Sn filling a single Ni vacancy 3.8 Å beneath the δ-Ni2Si(100) surface with Ni termination, axes b < a < c, Sn relaxes off the site | BEEF-vdW on rescaled rev-vdW-DF2 geometries (remark: the same calculation in rev-vdW-DF2 missed its lab check on pure metals; the clean slab may be magnetic; a host atom moved far off its site) | substitution energy (Sn taken from solid α-Sn, Ni returned to ferromagnetic solid Ni) 2.62 eV
substitutional Ga at the Mo site 1.7 Å below the Si-terminated (10-11) surface of hexagonal MoSi2, Ga relaxes off the site | rev-vdW-DF2 (remark: this method missed its lab check on pure metals) | substitution energy of Ga for Mo (Ga referenced to gas-phase GaH3 minus 3/2 H2, Mo to solid Mo) 0.05 eV | segregation energy relative to the equivalent site 4.6 Å below the surface (negative if this site is favored) -2.30 eV
substitutional N at a top-layer Si site of the Si-terminated C54-TiSi2(111) surface, axes a < b < c, N relaxes off the site | BEEF-vdW on rescaled rev-vdW-DF2 geometries (remark: the same calculation in rev-vdW-DF2 missed its lab check on pure metals; the clean surface is partly reconstructed) | substitution energy of N for Si (N referenced to gas-phase NH3 minus 3/2 H2, Si to solid Si) 0.54 eV
Cu substituting for one Mo atom at a depth of 4.4 Å in Mo(110) | rev-vdW-DF2 (remark: this method missed its lab check on pure metals) | substitutional formation energy E_form (Cu supplied by solid copper, Mo removed to solid molybdenum) 1.08 eV
substitutional O at the Ni site 3.3 Å below the Ni/Si-terminated NiSi(010) surface, axes b < a < c, O relaxes off the site | rev-vdW-DF2 (remark: this method missed its lab check on pure metals) | substitution energy with O referenced to gas-phase H2O minus H2 and Ni to ferromagnetic bulk Ni 2.00 eV | segregation energy relative to the equivalent site 5.0 Å below the surface (negative if this site is favored) -0.17 eV
indium incorporated at one Si lattice site 0.5 Å beneath the Si-terminated (112) surface of WSi2 (tetragonal) | BEEF-vdW on rescaled rev-vdW-DF2 geometries (remark: the same calculation in rev-vdW-DF2 missed its lab check on pure metals) | substitution energy of In for Si (In referenced to gas-phase InH3 minus 3/2 H2, Si to solid Si) -1.67 eV | segregation energy relative to the equivalent site 4.4 Å below the surface (negative if this site is favored) -2.25 eV
substitutional Zn at a top-layer Si site of the Si-terminated Mo3Si(110) surface | BEEF-vdW on rescaled rev-vdW-DF2 geometries (remark: the same calculation in rev-vdW-DF2 missed its lab check on pure metals) | substitutional formation energy E_form (Zn supplied by solid zinc, Si removed to solid silicon) 1.01 eV | segregation energy relative to the equivalent site 3.2 Å below the surface (negative if this site is favored) -0.17 eV
substitutional W at a top-layer Si site of the Si-terminated CoSi2(111) surface, W relaxes off the site | RPBE on rescaled rev-vdW-DF2 geometries (remark: the same calculation in rev-vdW-DF2 missed its lab check on pure metals; the thin clean slab is slightly more stable with its upper planes slid) | substitutional formation energy E_form (W supplied by solid tungsten, Si removed to solid silicon) 1.13 eV | segregation energy relative to the equivalent site 6.1 Å below the surface (negative if this site is favored) 0.33 eV
Mn in place of one W atom 2.2 Å below the W(110) surface | r²SCAN+rVV10 on rescaled rev-vdW-DF2 geometries (remark: the same calculation in rev-vdW-DF2 missed its lab check on pure metals) | energy change on replacing one W with Mn (free-atom Mn and solid W references) -2.91 eV | segregation energy relative to the equivalent site 4.4 Å below the surface (negative if this site is favored) -0.03 eV
Ir substituting for Ti in amorphous TiSi, mean over sites | DFT (r2SCAN) (remark: not checked against measurements; a learned potential made the glass) | substitution energy relative to bulk Ir and bulk Ti -0.02 eV
Sb in place of one Al atom in the top plane of the Al/Co-terminated CoAl(110) surface | rev-vdW-DF2 (remark: this method missed its lab check on pure metals) | substitution energy of Sb for Al (Sb referenced to gas-phase SbH3 minus 3/2 H2, Al to solid Al) -1.76 eV | segregation energy relative to the equivalent site 4.1 Å below the surface (negative if this site is favored) -2.42 eV
substitutional Rh at the Sc site 4.9 Å below the Al/Sc-terminated Al3Sc(111) surface | rev-vdW-DF2 (remark: this method missed its lab check on pure metals) | substitutional formation energy E_form (Rh supplied by solid rhodium, Sc removed to solid scandium) 1.03 eV
Ni substituting for one Al atom at a depth of 1.1 Å in Al-terminated Al3Ta(110) | BEEF-vdW on rescaled rev-vdW-DF2 geometries (remark: the same calculation in rev-vdW-DF2 missed its lab check on pure metals) | substitutional incorporation energy of Ni from its ferromagnetic elemental solid, with the displaced Al placed in solid Al 0.45 eV | segregation energy relative to the equivalent site 4.0 Å below the surface (negative if this site is favored) -0.15 eV
substitutional Zn at a top-layer Al site of the Al-terminated Al3Ti(110) surface | rev-vdW-DF2 (remark: this method missed its lab check on pure metals) | substitutional formation energy E_form (Zn supplied by solid zinc, Al removed to solid aluminum) 0.27 eV | segregation energy relative to the equivalent site 5.4 Å below the surface (negative if this site is favored) -0.21 eV
substitutional Cu at the Si site 5.4 Å below the Sc-terminated ScSi(010) surface, axes c < a < b | BEEF-vdW on rescaled rev-vdW-DF2 geometries (remark: the same calculation in rev-vdW-DF2 missed its lab check on pure metals; run without spin, though it may be magnetic) | substitutional formation energy E_form (Cu supplied by solid copper, Si removed to solid silicon) 1.27 eV
Sn on W's site in amorphous W2N, mean over sites | RPBE on r²SCAN geometries (remark: not checked against measurements; a learned potential made the glass) | substitution energy relative to bulk Sn and bulk W 0.97 eV